{"formula": "monoclinic ZrO2", "sg": "P21/c", "case": "interstitial C, net spin 1 μB at charge -1 and 0 μB at charge -2, in a metastable form at charge -1", "xc": "HISS", "remark": "one charge is never the lowest (negative U); this method missed its lab check", "E(-2/-1) - E_VBM [eV]": 3.87, "E_CBM - E(-2/-1) [eV]": 2.27}
{"formula": "HfZrO4", "sg": "Cmmm", "case": "Ag on Zr's site", "xc": "G0W0@r2SCAN + r2SCAN relaxation energies", "remark": "less sure for a partly filled d or f shell; a charge may not be stable; the host's gap may be too narrow; not converged with the cell's size; not checked against measurements", "E(0/+1) - E_VBM [eV]": 0.94}
{"formula": "α-quartz GeO2", "sg": "P3121", "case": "Pt on Ge's site", "xc": "DD-RSH-CAM", "remark": "not converged with the cell's size; spin-orbit coupling matters here, and is left out; less sure for a partly filled d or f shell; the carriers may be the host's own; a charge may not be stable; the host's gap may be too wide", "E(+2/+4) - E_VBM [eV]": 2.15, "E_CBM - E(+2/+4) [eV]": 6.23}
{"formula": "rutile (TiO2)", "case": "Co_Ti center, net spin 3 μB at charge +2 and 2 μB at charge +1", "xc": "DD-r2SCAN", "remark": "the same atoms are lower as another defect; one charge is never the lowest (negative U); depends on the cell's size; the host itself traps this carrier about as well", "E(+1/+2) - E_VBM [eV]": 0.63, "E_CBM - E(+1/+2) [eV]": 2.84}
{"formula": "in-layer Fe interstitial defect in free-standing ML 1T-PtSe2", "xc": "dielectric-dependent range-separated hybrid r2SCAN", "remark": "such values missed their lab check", "E(0/+1) - E_VBM [eV]": 0.74, "E_CBM - E(0/+1) [eV]": 1.74, "ε(+1/0) vs. vacuum [eV]": -5.70, "E(-1/0) - E_VBM [eV]": 1.91, "E_CBM - E(-1/0) [eV]": 0.56, "ε(0/-1) vs. vacuum [eV]": -4.53}
{"formula": "alpha-Al2O3", "case": "Mg_Al-Ca_Al pair, in its lowest form at each charge", "xc": "HSE06", "remark": "not checked against measurements", "E(-1/0) - E_VBM [eV]": 1.27, "pressure coefficient of ε(0/-1) − EV [meV/GPa]": -10, "d(EC − ET)/dp, 0/-1 level [meV/GPa]": 62}
{"formula": "diamond cubic Si", "case": "Cr_i-In_Si pair, net spin 4 μB at charge +1 and 5 μB at charge 0", "xc": "r2SCAN", "remark": "this method missed its lab check", "E(0/+1) - E_VBM [eV]": 0.19, "E_CBM - E(0/+1) [eV]": 0.58}
{"formula": "in-plane N_Te–N_Te neighbour pair in unsupported monolayer 2H-MoTe2", "xc": "rev-vdW-DF2", "remark": "such values missed their lab check", "E(-2/-1) - E_VBM [eV]": 1.39, "E_CBM - E(-2/-1) [eV]": -0.28, "ε(-1/-2) vs. vacuum [eV]": -3.69}
{"formula": "Y on Mo's site beside an adatom of H in free-standing monolayer 2H-MoS2", "xc": "HSE06", "remark": "an unsure charge correction; such values missed their lab check", "E(-2/-1) - E_VBM [eV]": 2.04, "E_CBM - E(-2/-1) [eV]": 0.18, "ε(-1/-2) vs. vacuum [eV]": -4.33}
{"formula": "sinoite (Si2N2O)", "case": "P_Si-B_Si pair, in its lowest form at each charge", "xc": "DD-r2SCAN", "remark": "its two charges lie on unlike sites or axes; not checked against measurements", "E(0/+1) - E_VBM [eV]": 1.20, "pressure coefficient of ε(+1/0) − EV [meV/GPa]": 57, "d(EC − ET)/dp, +1/0 level [meV/GPa]": 6}
{"formula": "MgO", "sg": "Fm-3m", "case": "Hg on Mg's site, net spin 1 μB at charge -1 and 0 μB at charge -2", "xc": "DD-r2SCAN", "E(-2/-1) - E_VBM [eV]": 7.09, "E_CBM - E(-2/-1) [eV]": 1.54}
{"formula": "additional Rh atom in organosilicate glass (SiCOH) with a 25% fraction of CH2 bridging groups", "case": "mean over cells' lowest sites", "xc": "r2SCAN+rVV10 on r2SCAN geometries", "remark": "not checked against measurements; the glass is a bond-switching model", "E(0/+1) - E_VBM [eV]": 2.01, "E(-1/0) - E_VBM [eV]": 3.37}
{"formula": "monoclinic HfO2", "sg": "#14", "case": "Si_Hf-C_O pair, on the O site with 4 Hf neighbours at a mean 2.20 Å, net spin 1 μB at charge +1 and 0 μB at charge 0", "xc": "r2SCAN", "remark": "it has rearranged away from the named sites; one charge is never the lowest (negative U); this method missed its lab check", "E(0/+1) - E_VBM [eV]": 2.80, "E_CBM - E(0/+1) [eV]": 1.78}
{"formula": "ordered Mg0.125Zn0.875Se", "sg": "#216", "case": "Al_Mg center, an ordered alloy", "xc": "r2SCAN with HSE06 band edges + a hydrogenic model with r2SCAN's band mass", "remark": "the host's gap may be too narrow; this method missed its lab check", "E(0/+1) - E_VBM [eV]": 2.47, "E_CBM - E(0/+1) [eV]": 0.02}
{"formula": "ordered Mg0.75Cd0.25Te", "sg": "#215", "case": "Cr_i center, an ordered alloy", "xc": "DD-RSH-CAM", "remark": "a lower state may be missing; spin-orbit coupling matters here, and is left out; less sure for a partly filled d or f shell; this method missed its lab check", "E(+1/+2) - E_VBM [eV]": 0.87, "E_CBM - E(+1/+2) [eV]": 2.49, "E(0/+1) - E_VBM [eV]": 3.29, "E_CBM - E(0/+1) [eV]": 0.07}
{"formula": "zircon-type ZrSiO4", "case": "Ru_i center", "xc": "r2SCAN with HSE06 band edges", "remark": "a lower state may be missing; less sure for a partly filled d or f shell; the host's gap may be too narrow", "E(-2/0) - E_VBM [eV]": 4.94, "E_CBM - E(-2/0) [eV]": 1.51}